Computed values

- CoSi2, (111) film, about 12 Å thick, with Cu for the outermost Si: DFT (PBEsol) electronic density of states near the Fermi level (within about 0.2 eV) 0.454 states/eV per atom